DFT results

2D heterojunction of monolayer MoSe2 and polar α-In2Se3-structured monolayer In2S3, cells: 2×2 on √3×√3, twist: 30°, polar layer: strained to match, dipole toward MoSe2, fourfold side at the interface
functional: HSE06 on r²SCAN+rVV10 geometries
remark: not checked against measurements
calculated bandgap: 1.93 eV

Ca+Si co-substituted rocksalt AlN (cation-site fractions: 12.5% Ca, 12.5% Si), stress-free, Al36Ca6Si6N48 SQS supercell, one configuration
functional: HSE06 on r²SCAN+rVV10 geometries
remark: this method missed its lab check
calculated bandgap (counting any defect levels): 3.88 eV

perovskite SrTiO3 with 1 Zr for Ti in 4 formula units, (001) film at +3% biaxial strain, space group P1
functional: DD-PBE0 on r²SCAN+rVV10 geometries
remark: not checked against measurements; for one orientation of the dopants; its symmetry isn't settled
calculated bandgap: 4.39 eV

rock salt AlN with Zn on 33.3% of the cation sites and Ta on 16.7% of the cation sites, stress-free, one quasi-random Al24Zn16Ta8N48 cell
functional: r2SCAN
remark: the same calculation in HSE06 missed its lab check
calculated bandgap (counting any defect levels): 1.33 eV

wurtzite Al0.67Sc0.33N with Y on 4.17% of the cation sites, stress-free, one quasi-random Al30Sc16Y2N48 cell
functional: HSE06
remark: this method missed its lab check
calculated bandgap (counting any defect levels): 4.52 eV

180° domain wall on (010) in polar orthorhombic (Pca21) ZrO2, +2% biaxial strain across the polar axis, wall with polar layers in register and the tetragonal pattern reversed (locally Pbca)
functional: HSE06 on r²SCAN+rVV10 geometries
remark: not checked against measurements
calculated bandgap (of a single domain, on the supercell's k-mesh): 5.53 eV
calculated bandgap (with the walls, on the supercell's k-mesh): 5.37 eV
valence-band edge shift with respect to the single domain: -0.01 eV
CBM relative to the single-domain CBM: -0.17 eV

wurtzite ZnO with Mg on 33.3% of the cation sites, (0001) film at +2% biaxial strain, one quasi-random Zn32Mg16O48 cell, uniform polarization reversal through the layered hexagonal structure
functional: HSE06 on r²SCAN+rVV10 geometries
calculated bandgap (at the transition state): 3.62 eV

w-MgTe with a 180° domain wall on (11-20), armchair inversion domain wall, biaxial strain of +3% normal to the polar axis
functional: HSE06 on r²SCAN+rVV10 geometries
remark: not checked against measurements; small changes of the gap are unreliable
calculated bandgap (of a single domain, on the supercell's k-mesh): 2.95 eV
calculated bandgap (with the walls, on the supercell's k-mesh): 2.91 eV
valence-band edge shift with respect to the single domain: 0.04 eV
CBM relative to the single-domain CBM: 0.01 eV